A chemically disordered alloy of Pd1−xPtx (x = 0.508) [Fm-3m, #225] was studied in r²SCAN, where its average NN distance d(Pd–Pd) equals 2.77 Å, its average nearest-neighbor distance d(Pd–Pt) equals 2.78 Å and its average NN distance d(Pt–Pt) equals 2.77 Å.
A neutral vanadium vacancy in BaO9V4 [P2/c, #13] (4g (0.43, 0.25, 0.05), vanadium-rich growth) was studied in r2SCAN+U, where its formation energy E_f equals 4.64 eV.
The (10-1) face of double perovskite O6OsSr2Y (outermost layer O, subsurface O and O, from the bulk band edges) was studied in r²SCAN, where its electron affinity χ equals 3.50 eV.
KV4O8 [C2/m] was studied in r2SCAN+U, where its distance between the nearest vanadium and oxygen atoms equals 1.83 Å and its distance between the nearest potassium and oxygen atoms equals 2.91 Å.
Within r²SCAN, the (001) face of popovite (As2Cu5O10) (outermost layer Cu, subsurface O) is found to have a sphere-integrated magnetic moment of the topmost copper atoms of 0.54 μ_B.
Within HSE06, a complex of C at the O position and S at the O position in alpha-quartz silicon dioxide (remark: C_O–S_O(+3) may not be converged) is found to have a net magnetic moment of the defect with charge +3 of 1 μ_B.
The (0001) surface of Eu3As2S8 [R-3c] (ending in As over 3 S) was studied in r2SCAN+rVV10, where its mean in-plane tensile surface stress equals 1.7 N/m.
Within HSE06, Sb at the Te position in zinc-blende cadmium(II) telluride (remark: further charges may be stable) is found to have a zero-phonon line energy E_ZPL for capture of an electron by the defect with charge 0 of 1.15 eV, a relaxation energy for electron capture in charge state 0 of 0.25 eV, a mean phonon energy Eph for capture of an electron by the 0 charge state of 16 meV, a HR factor S, lower limit (e⁻ capture, charge state 0) of 15.2, a classical energy barrier to non-radiative electron capture by the defect in charge state 0 of 0.81 eV and a PL peak position for radiative electron capture by the 0 charge state of 0.90 eV.
Within r2SCAN+rVV10, Cr2GeTe6 [P-31m, #162] is found to have a monolayer total magnetic moment of 5.63 μB per formula unit, a monolayer thickness between outermost atomic centers of 3.33 Å, a monolayer strain on release from the crystal of -6.9 %, a center-to-center distance between adjacent layers in the bulk of 5.58 Å and a d_min (interlayer, atom to atom) of 3.36 Å.
A complex of F at the O position and S at the O position in monoclinic hafnium dioxide was studied in HSE06 (remark: F_O–S_O(+7) is lower with its parts further apart; F_O–S_O(+7) may not be converged; a level of F_O–S_O may be missing; shallow levels aren't counted), where its maximum stable charge equals 7 e.
Mg on the Ga site in Ga2GeMgN4 [I-42m, #121] (under the most favorable growth conditions for the defect) was studied in r2SCAN with HSE06 band edges (remark: further charges may be stable), where its defect formation energy of the 0 charge state for EF at the valence band edge equals 2.03 eV and its defect formation energy of the -1 charge state for EF at the valence band edge equals 2.63 eV.
Within r2SCAN+rVV10 with HSE06 band edges, Sb on the Ga site in ordered Ga0.8Al0.2Sb [R3m, #160] (Wyckoff position 3a at (0, 0, 0), chemical potentials most favourable to the defect) (remark: further charges may be stable) is found to have a defect formation energy E^f for a mid-gap Fermi level of 1.47 eV.
The (11-20) face of MnSb2Sc6 [P-62m, #189] (outermost layer 2 Sc, subsurface MnSb2) was studied in r²SCAN, where its vacuum work function equals 3.31 eV.
Within HSE06, the (100) face of Ag3BiS6Y2 [C2/m, #12] (outermost layer AgBiS2, subsurface YAgS2, from the bulk band edges) is found to have an electron affinity χ of 3.42 eV.
The (001) face of CuHfS4Y [Imma, #74] (outermost layer Hf2S4, subsurface Cu, from the bulk band edges) was studied in r²SCAN, where its electron affinity χ equals 5.15 eV.
CrSbS3 [P21/m] was studied in r2SCAN+rVV10, where its theoretical band gap energy Eg of the free-standing monolayer equals 0.74 eV, its theoretical lowest spin-allowed direct gap of the isolated layer equals 0.83 eV and its theoretical monolayer bandgap with SOC equals 0.74 eV.
Within r2SCAN with HSE06 band edges, Zr on Y's site in Y3ScO6 [R-3] (in the growth that favours it most) (remark: further charges may be stable) is found to have a defect formation energy E^f for a mid-gap Fermi level of -1.17 eV.
Within r²SCAN, the (100) surface of CrGe [P213] (ending in Cr over Ge) is found to have a mean in-plane tensile surface stress of 0.3 N/m.
Within r2SCAN+rVV10, Cu2HfTe3 [P21/m, #11] is found to have a layer exfoliation energy of 18.4 meV Å⁻², an E_exf of 69 meV atom⁻¹, an exfoliation energy relative to a lower-energy bulk stacking of 19.3 meV Å⁻² and a monolayer ionization potential of 4.36 eV.
Within HSE06, N at the O position in AlO6ScTe [P-31c, #163] is found to have a (2+/3+) CTL above the VBM of 0.89 eV, a (2+/3+) CTL below the CBM of 4.41 eV, a (−/0) CTL above the VBM of 2.88 eV and a (−/0) CTL below the CBM of 2.41 eV.
The (001) face of PbS3 [P21/m, #11] (outermost layer S, subsurface S and S, from the bulk band edges) was studied in r2SCAN+rVV10, where its E_vac − E_VBM equals 5.00 eV.
S at the F position in stannous monofluorophosphate [P21/c, #14] was studied in HSE06, where its (−/+) CTL above the VBM equals 1.36 eV and its (−/+) CTL below the CBM equals 3.10 eV.
A complex of the H interstitial and the O interstitial in zinc-blende Si0.5Ge0.5 (ordered alloy) was studied in r²SCAN, where its Eb ((H_i-O_i)^{•} from H_i^{•} + O_i^{×}, isolated defects minus complex) equals 0.44 eV and its Eb ((H_i-O_i)′ from H_i′ + O_i^{×}, isolated defects minus complex) equals 0.26 eV.
Within r2SCAN+rVV10, the (100) face of CdMg2Se5Zn2 [Imm2, #44] (outermost layer CdMg2Se5Zn2, subsurface CdMg2Se5Zn2) is found to have a mean in-plane tensile surface stress of 0.2 N/m.